C18H12N2S2 [P-1] was studied in r2SCAN+D3(BJ), where its mean electron effective mass equals 3.27 electron masses. Within N12, rhombohedral BSiPN4 [R3, No. 146] is found to have a mean electron effective mass of 1.64 electron masses. CaMgO2 [Pmmn] was studied in MS0, where its mean electron effective mass equals 0.39 electron masses. tetragonal silver bismuth ditelluride [I-42d, No. 122] was studied in r²SCAN, where its mean electron effective mass equals 0.68 electron masses. urea phase IV (CH4N2O) was studied in HSE06+D3(BJ), where its mean electron effective mass equals 0.97 electron masses. Within GLLB-SC, monoclinic Ga2F3 [C2/m, No. 12] (external pressure of 16 GPa) is found to have a mean electron effective mass of 0.51 electron masses. X2-yttrium oxyorthosilicate [C2/c, No. 15] (-2% (001) biaxial strain) was studied in r²SCAN, where its mean electron effective mass equals 0.60 electron masses. rhombohedral Pb4SnSe2Te3 [R-3m, No. 166] (+2.25% biaxial strain in (0001), no Poisson relaxation) was studied in GGA-PBEsol (remark: doubtful: the gap is so narrow that the bands may be inverted), where its mean electron effective mass equals 0.14 electron masses. monoclinic C8H7NS2 [P21, No. 4] was studied in r2SCAN+D3(BJ) (remark: doubtful), where its mean electron effective mass equals 4.05 electron masses. Within HSE, chalcopyrite zinc silicon diphosphide [I-42d, No. 122] (-1.6% (001) biaxial strain) is found to have a mean electron effective mass of 0.31 electron masses. In the lab, unstrained ZnSiP2 (I-42d) shows an electron mass of 0.11 m_e. Within GGA-PBEsol, LiZnFeO3 [C2] (remark: doubtful: it relaxed to a cell whose proportions differ from the given one's by over 8%) is found to have a mean electron effective mass of 3.00 electron masses. triclinic MnZnF4 [P-1, No. 2] was studied in r²SCAN (remark: not the ground state), where its mean electron effective mass equals 0.47 electron masses. tetragonal KAgZn2F6 [P4/mmm, No. 123] was studied in r²SCAN, where its mean electron effective mass equals 0.54 electron masses. Within GLLB-SC, monoclinic K2PdHg2Cl8 [C2/m, No. 12] (-1.5% (100) biaxial strain) (remark: doubtful) is found to have a mean electron effective mass of 2.27 electron masses. Within r²SCAN, rhombohedral Mg2AlBiO6 [R3, No. 146] (+1.6% (0001) biaxial strain) is found to have a mean electron effective mass of 0.42 electron masses. Within SCAN, monoclinic MgIn2Se2Te2 [C2, No. 5] is found to have a mean electron effective mass of 0.17 electron masses. trigonal Al5InSb2As4 [P3m1, No. 156] was studied in GGA-PBEsol, where its mean electron effective mass equals 0.07 electron masses. monoclinic ordered Zn0.5Hg0.5S [P21/m, No. 11] (using the CdHgS2 cell parameters) was studied in r2SCAN+rVV10, where its mean electron effective mass equals 0.20 electron masses. tetragonal Mg2HgZnS4 [I-42m, No. 121] (+0.75% [100]/[001] shear strain) was studied in GLLB-SC, where its mean electron effective mass equals 0.24 electron masses. Within HSE, HfO2 [Pca21] (-0.75% uniaxial strain along [001]) is found to have a mean electron effective mass of 1.73 electron masses. trigonal FrCsNaSb [P-3m1, No. 164] was studied in LAK, where its mean electron effective mass equals 0.16 electron masses. orthorhombic ordered In0.5Al0.5N [Pca21, No. 29] was studied in GGA-PBEsol, where its mean electron effective mass equals 0.19 electron masses. Within r2SCAN+D4, triclinic C10H6F6N2O2 [P-1, No. 2] (external pressure of 2 GPa) is found to have a mean electron effective mass of 1.90 electron masses. Within GGA-PBEsol, rhombohedral Mg2Pb3SSe4 [R3m, No. 160] is found to have a mean electron effective mass of 0.69 electron masses.